Calculated properties

alpha-aluminum oxide (R-3c), interstitial tantalum (Ta_i) / r2SCAN with HSE06 band edges (remark: a lower state may be missing; the guest may have taken a host atom's site) / highest stable charge: 5 e
4H-silicon carbide, fluorine–vacancy defect pair (F_i–V_Si), 4H polytype, charge -2, spin 1/2, on the quasi-cubic site of Si, about Cs symmetry, nucleus: Si with 4 C at 1.83 to 1.90 Å, 1.83 Å from the atom with the most spin / r2SCAN on HSE06 geometries / net spin on the atom (in its Voronoi cell): 0.012 electrons
InGaZnO4 quenched into the amorphous state at 270 K ps⁻¹, O atom (neighbours Ga at 1.85 Å (which has 4 O), Zn at 1.92 Å (4 O), In at 2.09 Å (4 O); 2.61 Å from the defect) at an O vacancy (charge +1; the missing O was bonded to 2 In and 2 Zn; nearest metals Zn at 1.9 Å, In at 2.2 Å, In at 2.3 Å, Zn at 2.5 Å and Zn at 3.2 Å) / HSE06 on r2SCAN geometries (remark: a learned potential made the glass; this form is never the stable one in HSE06) / net s spin on the atom (in its PAW sphere): 0.010 electrons / net p spin on the atom (in its PAW sphere): 0.036 electrons
monoclinic (P21/c) Hf0.5Zr0.5O2 with Sr on 3.12% of the cation sites and compensating vacancies on 1.56% of the O sites, clamped to the polar phase's (001) plane at -1% biaxial strain, in its own lowest orientation, one quasi-random Zr16Hf15SrO63 cell / DFT (LDA) (remark: not checked against measurements) / shortest edge of the pseudocubic cell: 4.953 Å / middle edge of the pseudocubic cell: 5.155 Å / longest edge of the pseudocubic cell: 5.276 Å
gas-phase reaction MoO2Br2 + Si(OOH)(OSiH3)3 → MoO2(OOSi(OSiH3)3)Br + HBr, second reactant: a molecular model of a hydroperoxide; surface modeled: silica / PBE0-D3(BJ)//ωB97X-D3(BJ) (remark: not checked against measurements; the new group bends back onto the metal, which a surface may not allow) / reaction enthalpy at 298 K: 2.4 kJ/mol
the aqueous equilibrium [Hf(OH)6]²⁻ + C4H6O6 ⇌ [Hf(C4H3O6)(OH)3(H2O)]²⁻ + 2 H2O, ligand, in any protonation state: L-tartrate / PBE0-D3(BJ)/SMD//B3LYP-D4 with 12 explicit outer waters (remark: not checked against measurements, and ωB97M-V/SMD's mean absolute error on binding constants is 1.8 log units; a structure keeps a stray imaginary mode) / log10 of the equilibrium constant at 25 °C: 18.1
gas-phase reaction Al(CH3CH(CH3)O)(CH3)2 + HOSiH2OSiH2OH → Al(OSiH2OSiH2OH)(CH3)2 + CH3CH(CH3)OH, second reactant: a molecular model of a pair of neighbouring silanols; surface modeled: silica / ωB97X-D3(BJ) / H-O distance (new bond in the second product): 0.96 Å / H-O Mayer bond order (new bond in the second product): 0.98
the Σ33 (441)[1-10] symmetric tilt grain boundary in bcc Ta / DFT-r2SCAN (remark: this method missed its lab check; may depend on the cell's size) / grain boundary energy: 1.294 J/m² / excess volume per area: 0.10 Å